Computed values

- HfTaZr (Imma): PET-MAD-S 1.6 (machine-learned potential) minimum optical phonon frequency ω_min at the Γ point (imaginary modes negative) -33.19 cm⁻¹
- Sc4GaC2Sb (P-6m2): PET-OMat-S (machine-learned potential) minimum optical phonon frequency ω_min at the Γ point (imaginary modes negative) 67.28 cm⁻¹
- PdCo3SiGe3 (Cm): MACE-MPA-0 (machine-learned potential) minimum optical phonon frequency ω_min at the Γ point (imaginary modes negative) 51.67 cm⁻¹
- BaNi2Ga5 (Immm): SevenNet-0 (machine-learned potential) minimum optical phonon frequency ω_min at the Γ point (imaginary modes negative) 16.44 cm⁻¹
- Rb2GeClBr3 (Immm): PBEsol minimum optical phonon frequency ω_min at the Γ point (imaginary modes negative) -29.28 cm⁻¹, index of refraction at 589 nm 2.440, index of refraction at 193 nm 1.748, extinction coefficient κ (λ = 193 nm) 0.617
- Pb2SnTiO6 (R3m): SevenNet-l3i5 (machine-learned potential) minimum optical phonon frequency ω_min at the Γ point (imaginary modes negative) -73.57 cm⁻¹
- C26H16 (P-1): rVV10 minimum optical phonon frequency ω_min at the Γ point (imaginary modes negative) 40.75 cm⁻¹
- In2GaN3 (P-4m2): PBEsol minimum optical phonon frequency ω_min at the Γ point (imaginary modes negative) 72.64 cm⁻¹
- Ta4Co5 (I4/mmm): PET-OMat-S (machine-learned potential) minimum optical phonon frequency ω_min at the Γ point (imaginary modes negative) 78.77 cm⁻¹
- AuPd2InSn4 (P-3m1): PBEsol minimum optical phonon frequency ω_min at the Γ point (imaginary modes negative) 43.58 cm⁻¹
- Mg3ZnHf4Co6 (Pm): PET-OMat-S (machine-learned potential) minimum optical phonon frequency ω_min at the Γ point (imaginary modes negative) 72.02 cm⁻¹
- TiMo15 (Pm-3m): PET-OMAD-S (machine-learned potential) minimum optical phonon frequency ω_min at the Γ point (imaginary modes negative) 147.4 cm⁻¹
- Mn5Co3Ni6 (Cm): PET-OMat-S (machine-learned potential) minimum optical phonon frequency ω_min at the Γ point (imaginary modes negative) 97.74 cm⁻¹
- LaCu3O4 (Pm-3n): MACE-MPA-0 (machine-learned potential) minimum optical phonon frequency ω_min at the Γ point (imaginary modes negative) 117.6 cm⁻¹
- Os3Pd4 (C2/m): PBEsol minimum optical phonon frequency ω_min at the Γ point (imaginary modes negative) 94.84 cm⁻¹
- Be4CdSe5 (P3m1): SevenNet-0 (machine-learned potential) minimum optical phonon frequency ω_min at the Γ point (imaginary modes negative) 20.54 cm⁻¹